According to r²SCAN, samarium aluminum germanide (SmAl3Ge) in I4mm, No. 107 has a density of 5.12 g/cm³ and a states at Fermi level of 0.27 per eV per atom.
At the r²SCAN level, ZrLu2O4Te in P4/mmm, No. 123 shows a density of 8.66 g/cm³, an energy above competing phases of 64 meV/atom and a cohesive energy of 6.82 eV/atom.
At the r²SCAN+rVV10 level, PdSeS in Cm, No. 8 shows a density of 6.21 g/cm³, an energy above competing phases of 50 meV/atom, a cohesive energy of 3.69 eV/atom and a states at Fermi level of 0.08 per eV per atom.
At the PBE+U level, Li2Fe2(PO4)(P2O7) in Cm shows a density of 3.18 g/cm³.
According to r²SCAN, ThCl2F2 in C2/m, No. 12 has a density of 5.44 g/cm³, an energy above competing phases of 5 meV/atom and a cohesive energy of 5.53 eV/atom.
At the r²SCAN+rVV10 level, Pb9C36ClF17 in P1, No. 1 shows a density of 5.52 g/cm³, an energy above competing phases of 48 meV/atom, a cohesive energy of 6.15 eV/atom and a states at Fermi level of 0.00 per eV per atom.
According to PBE, intermetallic MnCoAl2 in I4/mmm, No. 139 has a density of 5.58 g/cm³, an energy above competing phases of 69 meV/atom, a cohesive energy of 4.30 eV/atom and a states at Fermi level of 0.66 per eV per atom.
According to r²SCAN, URuSi in Pnma has a density of 11.83 g/cm³, an energy above competing phases of 28 meV/atom and a states at Fermi level of 0.39 per eV per atom.
According to r²SCAN, PbHgF4 in Fddd has a density of 8.52 g/cm³ and a cohesive energy of 3.22 eV/atom.
According to r²SCAN+rVV10, Rb3Sb2Br9 in P-3m1, No. 164 has a density of 4.07 g/cm³, an energy above competing phases of 14 meV/atom and a cohesive energy of 2.80 eV/atom.
According to r²SCAN+U, MgFeCrO4 in Imma has a density of 4.39 g/cm³ and an energy above competing phases of 21 meV/atom.
According to r²SCAN, Ca2BN2F in R-3m, No. 166 has a density of 2.56 g/cm³, an energy above competing phases of 98 meV/atom and a cohesive energy of 5.47 eV/atom. Experimentally, Ca2BN2F (orthorhombic, Pnma) has a density of 2.745 g/cm³ (from X-ray cell).
According to r²SCAN, PbBaTeO6 in P6_322, No. 182 has a density of 6.30 g/cm³, an energy above competing phases of -30 meV/atom and a cohesive energy of 4.34 eV/atom.
According to r²SCAN, barium copper selenide (BaCuSe2) in Cmce, No. 64 has a density of 6.05 g/cm³, an energy above competing phases of 90 meV/atom and a cohesive energy of 3.96 eV/atom.
According to r²SCAN, strontium copper sulfide (Sr13Cu2S5) in P3m1, No. 156 (no spin) has a density of 3.20 g/cm³, a cohesive energy of 3.52 eV/atom and a states at Fermi level of 0.591 per eV per atom.
At the PBE level, KSiF5 in P4_2nm, No. 102 shows a density of 1.52 g/cm³, an energy above competing phases of 25 meV/atom and a cohesive energy of 4.73 eV/atom.